KInO in C2/m, no. 12 was studied in r2SCAN+rVV10, where its hole mass along the b-axis equals 0.53 m₀, its hole effective mass at 4° from the normal to the ab plane equals 0.71 m₀ and its hole effective mass at 4° from the a axis equals 3.7 m₀.

BaSrAg2Se2F2 in P4mm was studied in r2SCAN meta-GGA, where its hole effective mass in the ab plane equals 0.65 m₀ and its hole effective mass along the c axis equals 34 m₀.

Within r2SCAN+rVV10, Rb2CdCl2F2 in I4/mmm, no. 139 is found to have a hole effective mass in the ab plane of 3.5 m₀ and a hole effective mass along the c axis of 21 m₀.

Within r2SCAN meta-GGA, Cu3PSe3S in Cm, no. 8 is found to have an effective mass of holes at 4° to the bc-plane normal of 0.26 m₀, a hole mass along the b-axis of 1.2 m₀ and a hole eff. mass (4° from c) of 1.4 m₀.

NaBaNbSe4 in P21/m, no. 11 was studied in r2SCAN+rVV10, where its hole mass along the b-axis equals 0.56 m₀, its hole mass mh at 21 degrees from [101] equals 2.9 m₀ and its hole mass mh at 8 degrees from [10−1] equals 7.3 m₀.

Within r2SCAN meta-GGA, Cu3Nb2O8 in P-1, no. 2 is found to have a hole eff. mass (44° from c) of 4.7 m₀, a hole effective mass at 27° from the b axis of 7.7 m₀ and a hole effective mass at 43° from the a axis of 8.4 m₀.

Within r2SCAN+rVV10, C12H24B2F8Na5NdO21 in R32, no. 155 is found to have a hole effective mass in the ab plane of 22 m₀.

Within r2SCAN+rVV10, C9H13ClCuN2O3 in P21, no. 4 is found to have a m*h (∥ [10−1]) of 2.0 m₀.

Within r2SCAN meta-GGA, K3Pr2SmO6 in C2/m, no. 12 is found to have a hole effective mass at 3° from the a axis of 2.5 m₀, a hole mass along the b-axis of 2.7 m₀ and a hole effective mass at 3° from the normal to the ab plane of 9.8 m₀.

Within r2SCAN+U, Na2Ni2CoO6 in C2/m, no. 12 is found to have a hole mass along the a-axis of 1.7 m₀, a hole mass along the b-axis of 1.9 m₀ and an effective mass of holes along c* of 25 m₀.

Within r2SCAN+rVV10, Rb2SnP2 in Ibam, no. 72 is found to have a hole effective mass along the c axis of 0.84 m₀, a hole mass along the b-axis of 1.4 m₀ and a hole mass along the a-axis of 4.3 m₀.

Li2PHSe4 in Pmn21, no. 31 was studied in r2SCAN meta-GGA, where its hole mass along the b-axis equals 0.74 m₀, its hole mass along the a-axis equals 1.1 m₀ and its hole effective mass along the c axis equals 2.9 m₀.

Cs2BaCeF8 in I-4m2, no. 119 was studied in r2SCAN meta-GGA, where its hole effective mass in the ab plane equals 7.8 m₀ and its hole effective mass along the c axis equals 38 m₀.

NaBaCuO2 in P2/c, no. 13 was studied in r2SCAN meta-GGA, where its hole mass mh at 14 degrees from [10−1] equals 1.6 m₀, its hole mass mh at 7 degrees from [101] equals 16 m₀ and its hole mass along the b-axis equals 17 m₀.

LiTlCeBr6 in P-31c, no. 163 was studied in r2SCAN+rVV10, where its hole effective mass in the ab plane equals 1.1 m₀ and its hole effective mass along the c axis equals 0.71 m₀.

Within r2SCAN+rVV10, C3H8ClNO4 in P21/c, no. 14 is found to have a hole eff. mass (3° from c) of 5.3 m₀ and a hole mass along the b-axis of 8.4 m₀.

Within r2SCAN+U, Zn2Co3O8 in P63mc is found to have a hole effective mass in the ab plane of 8.2 m₀ and a hole effective mass along the c axis of 15 m₀.

SrGa2B2O7 in Cmcm, no. 63 was studied in r2SCAN meta-GGA, where its hole effective mass along the c axis equals 4.0 m₀, its hole mass along the b-axis equals 5.3 m₀ and its hole mass along the a-axis equals 6.0 m₀.

C6H14O9 in C2/c was studied in r2SCAN+rVV10, where its hole eff. mass (15° from c) equals 4.1 m₀, its effective mass of holes at 15° to the bc-plane normal equals 6.3 m₀ and its hole mass along the b-axis equals 13 m₀.

RbBa2PaO5 in Immm, no. 71 was studied in r2SCAN meta-GGA, where its hole effective mass along the c axis equals 1.2 m₀, its hole mass along the b-axis equals 2.1 m₀ and its hole mass along the a-axis equals 3.5 m₀.

RaAu2F12 in P-4m2 was studied in r2SCAN+rVV10, where its hole effective mass in the ab plane equals 3.2 m₀ and its hole effective mass along the c axis equals 7.1 m₀.

SrSnTeO6 in P312, no. 149 was studied in r2SCAN meta-GGA, where its hole effective mass in the ab plane equals 8.4 m₀ and its hole effective mass along the c axis equals 4.6 m₀.

Within r2SCAN+rVV10, ZnInGaTe3S in P1, no. 1 is found to have a hole mass mh at 7 degrees from [11−1] of 0.27 m₀, an effective mass of holes at 22° to the bc-plane normal of 0.76 m₀ and a hole mass mh at 24 degrees from [011] of 2.8 m₀.

C6H16Cl2N12O in Cmc21, no. 36 was studied in r2SCAN+rVV10, where its hole effective mass along the c axis equals 5.2 m₀.